Computed values

When the lanthanum lutetium oxide (11-20) surface in P3m1, no. 156 (d_slab = 5.6 Å) is calculated with DFT (PBEsol), the EA is 1.44 eV.
When a slab model of the (11-20) surface of SrPdSb (thickness ≈ 9 Å, indices referred to the ordered cell) is calculated with hybrid DFT (HSE06), the workfunction is 3.99 eV.
When Sn8Ge2S9Se in P1, no. 1 is calculated with N12 (remark: doubtful: the k-points may have missed a band edge, or a crossing of bands), the calculated largest gap near EF is 0.200 eV and the calculated occupied-unoccupied gap is 0.200 eV.
We ran hybrid DFT (HSE06) on the Cr_Si defect in lutetium pyrosilicate in C2/m, no. 12 (on 1 of 6 sublattice sites) (remark: doubtful: two programs disagree under PBEsol) and found that its maximum spin magnetic moment on a single atom is 1.637 μ_B.
When the Ag2ClBr (110) surface in Fmm2, no. 42 (d_slab = 8.1 Å) is calculated with DFT (r2SCAN), the VBM depth below vacuum is 6.21 eV.
When the CsPb2Cl5 (100) surface in Immm, no. 71 (d_slab = 4.3 Å) is calculated with DFT (r2SCAN), the average nearest-neighbor distance is 2.805 Å, the distance between the top and bottom atomic planes of the slab is 3.008 Å and the closest atom–atom distance is 2.699 Å.
When the Co_Cr defect in CaCr2B6 in Immm, no. 71 (on 1 of 6 sublattice sites) is calculated with HSEsol (remark: doubtful: the average over energy may be far from the value at the Fermi level itself, and can even change the other way), the near-Fermi-level density of states (DOS, window half-width ≈ 0.4 eV) is 0.303 states/eV per atom.
When the Ta5W4Cu (110) surface in P4/mmm, no. 123 (d_slab = 9.1 Å) is calculated with SOGGA (remark: doubtful: it includes the strain energy of another functional's geometry), the surface energy σ is 3.12 J/m2.
When a neutral S vacancy (site 4 of 5) in Cd4Hg4S5Te3 in Pm (32-atom cell, from the pure elements) is calculated with PET-OMat-S+D3(BJ) (machine-learned potential), the formation energy E_f is 1.22 eV.
We ran HSE12s on the BaPdZn2 (11-20) surface in R3m, no. 160 (d_slab = 4.4 Å) and found that its workfunction is 2.38 eV.
When Cs7RbAs2I2 in Pm, no. 6 is calculated with DFT (PBEsol), the E_form is -0.75 eV/atom.
When Ag3Te in Pm-3m, no. 221 is calculated with DFT (r2SCAN), the near-Fermi-level density of states (DOS, window half-width ≈ 0.2 eV) is 0.205 states/eV per atom and the mean magnitude of the group velocity on the Fermi surface is 10.59 10⁵ m/s.